We ran r2SCAN on orthorhombic NiPdSi₂ (Pmn2₁) and found that its density of states within about 0.4 eV of the Fermi level is 0.285 states/eV per atom.
When the (010) facet of rhombohedral SnGeSeTe (R3m) (8.4 Å thick) is calculated with HSE06, the calculated band gap is 1.0 eV.
We ran GFN1-xTB (tight binding) on tetragonal Ga₂InAs₃ (I-4m2) and found that its volume is 25 Å³ per atom.
When cubic ordered Rb₀.₇₅Na₀.₂₅H (Pm-3m) is calculated with LDA (VWN) (remark: doubtful: it includes the strain energy of another functional's geometry), the energy of mixing from NaH and RbH in the Fm-3m structure is 64.04 meV/atom.
When a (110)-oriented film of barium yttrium niobate (around 9 Å in thickness) is calculated with PBEsol, the ionization potential is 5.4 eV.
When Cl substituting for Se (site 1 of 4) in WMoS2Se2 (P3m1) (8.33% Cl) is calculated with PBE+D3(BJ), the lattice constant a is 3.201 Å, the lattice constant c is 24.87 Å, the mean distance from the doped site to its 3 nearest neighbours is 2.487 Å and the change in volume per atom is -0.753 %.
We ran PET-OMat-S (machine-learned potential) on the (001) facet of tetragonal WIn₂O₆ (P4₂/mnm) (14.5 Å thick) and found that its surface energy is 1.2 J/m².
We ran PBE+D3(BJ) on the (11-20) facet of trigonal AlGa₂As₃ (P3m1) (10.1 Å thick) and found that its electron affinity is 4.3 eV.
When the (001) facet of monoclinic VHfSe₄ (P2₁/c) (8.9 Å thick) is calculated with r2SCAN, the net magnetic moment is 0.2 μB per atom.
When a neutral nitrogen vacancy in WC-type tungsten mononitride (N-rich environment, 36 atoms per supercell) is calculated with PET-MAD-S 1.6 (machine-learned potential), the formation energy is 0.6 eV.
We ran PBE on the (101) surface of L10 PdPt (P4/mmm) (4.6 Å film) and found that its mean distance to the nearest neighbour is 2.714 Å, its distance between the film's outermost nuclei is 2.453 Å and its shortest distance between two atoms is 2.662 Å.
When a two-dimensional structure of PtMnSe₃S is calculated with PBE (remark: doubtful), the electron affinity is 5.2 eV.
We ran PBE on the (100) facet of beta-elemental tin (17.8 Å thick) (remark: doubtful: the k-mesh, or the interpolation on it, may be too coarse) and found that its density of states within about 0.2 eV of the Fermi level is 0.526 states/eV per atom.
When the (010) facet of monoclinic SnIn₃ (Cm) (11.0 Å thick) is calculated with PBEsol, the calculated band gap is 0.0 eV. As measured, bulk SnIn3 (I4/mmm) has a band gap of 0 eV (a metal, no gap).
When the (0001) facet of hcp metallic silver (7.1 Å thick) is calculated with PBEsol, the density of states within about 0.2 eV of the Fermi level is 0.301 states/eV per atom.
When the (001) facet of monoclinic ordered NaCl₀.₆Br₀.₄ (C2/m) (12.8 Å thick) is calculated with PBE, the ionization potential is 6.6 eV.
When a neutral scandium vacancy in O3-ScNaO₂ (28-atom supercell) is calculated with LAK, the net spin moment of the cell is 3 μB and the largest spin moment on one atom is 0.373 μB.
We ran LDA on a two-dimensional structure of rhombohedral MoSTe (R3m) (number of layers: 1) and found that its hole mass (harmonic mean over directions) is 2.942 m_e.
When silicon-site tin in cubic Si₄GeC₃ (P-43m) (1 of 16 replaced) is calculated with LDA (remark: doubtful), the density of states within about 0.4 eV of the Fermi level is 0.101 states/eV per atom.
We ran PBE on the (100) surface of CoNiGeSi (P21) (4.6 Å film) and found that its work function is 4.6 eV.
We ran SevenNet-0 (machine-learned potential) on trigonal In₃NAsSb (P3m1) and found that its lowest optical phonon at the zone centre (negative if imaginary) is 23.99 cm⁻¹.
We ran r2SCAN on monoclinic ordered MoS₁.₂₅Te₀.₇₅ (Pm) (remark: doubtful) and found that its mean electron effective mass is 0.64 electron masses.
We ran PBE+D3 on the (11-20) surface of Hg2STe (R3m) (8.7 Å film) and found that its ionization potential is 5.1 eV.
When tetragonal MgLi₂ (I4/mmm) is calculated with vdW-DF-C09, the resistivity times mean free path, ρλ (along c) is 10.01 10⁻¹⁶ Ω m².
We ran PBEsol on the (111) surface of NiSi2 (Fm-3m) (6.3 Å film) and found that its work function is 4.6 eV. As measured, NiSi2 (Fm-3m) has a work function of 5.03 eV.
When bismuth-site molybdenum in rhombohedral BiNbLi₂O₆ (R3) (1 of 4 replaced) is calculated with PBEsol, the lattice constant a is 5.323 Å, the lattice constant c is 14.30 Å, the mean distance from the doped site to its 6 nearest neighbours is 1.944 Å and the change in volume per atom is -0.794 %.
When a neutral aluminum-on-indium antisite defect in hexagonal AlGaIn₂O₆ (P-6m2) (30-site supercell, all Δμ = 0 relative to the elemental phases) is calculated with revPBE (remark: doubtful: it includes the strain energy of another functional's geometry), the formation energy is -3.2 eV.
When the (110) facet of metacinnabar (mercury(II) sulfide) (10.4 Å thick) is calculated with r2SCAN (remark: doubtful: it includes the strain energy of another functional's geometry), the surface energy is 0.3 J/m².
When tetragonal PbSn₂La₄ (I-42d) is calculated with PBEsol, the density is 7.282 g/cm³, the mean distance to the nearest neighbour is 3.226 Å, the lattice constant a is 9.688 Å, the lattice constant c is 9.721 Å, the mean distance from Pb to its 8 nearest neighbours is 3.375 Å and the mean distance from Sn to its 8 nearest neighbours is 3.354 Å.
We ran PBE+D3(BJ) on the (100) facet of orthorhombic Al₃P₂As (Imm2) (3.9 Å thick) and found that its electron affinity is 3.9 eV.
We ran PBEsol on monoclinic Ti₂ZrHfO₈ (Cm) and found that its mean distance from Zr to its 6 nearest neighbours is 2.076 Å and its mean distance from Hf to its 6 nearest neighbours is 2.061 Å.
We ran LDA on a two-dimensional structure of tetragonal Ge₂CO₂ (I-4m2) (number of layers: 1) (remark: doubtful: it includes the strain energy of another functional's geometry) and found that its formation energy is -0.8 eV per atom.